[linear response in PBEsol] SrGa7 [P4/mmm]: electron-phonon coupling constant = 0.45
[linear response in PBEsol] TiNbRu2 [No. 225]: electron-phonon coupling constant = 1.44
[linear response in PBEsol] silver subfluoride (Ag2F) [No. 164]: electron-phonon coupling constant = 0.27
[linear response in PBEsol] ZrCu2Zn [No. 225]: electron-phonon coupling constant = 0.34
[linear response in PBEsol] HfZrB2 [No. 38]: electron-phonon coupling constant = 0.43
[linear response in PBEsol] Pd3AuH [No. 221]: electron-phonon coupling constant = 0.23
[linear response in PBEsol] Sn2AsSe [No. 123]: electron-phonon coupling constant = 1.05
[linear response in r2SCAN] Zr6RuBiSe [No. 174]: electron-phonon coupling constant = 0.61
[linear response in PBEsol] Zr2Te [No. 129]: electron-phonon coupling constant = 0.20
[linear response in PBEsol] Rh2ZrGa [No. 139]: electron-phonon coupling constant = 0.24
[linear response in r2SCAN] Pt6ZnGa [No. 225]: electron-phonon coupling constant = 0.69
[linear response in r2SCAN] Li4RhH4 [No. 87]: electron-phonon coupling constant = 0.32
[linear response in PBEsol] Rb2Au3Te3 [No. 189]: electron-phonon coupling constant = 0.25
[linear response in PBEsol] ThAuGe [No. 156]: electron-phonon coupling constant = 0.78
[linear response in PBEsol] Nb6CuGe [No. 200]: electron-phonon coupling constant = 2.64
[linear response in PBEsol] 1T-Nb2CS2 [P-3m1]: electron-phonon coupling constant = 0.46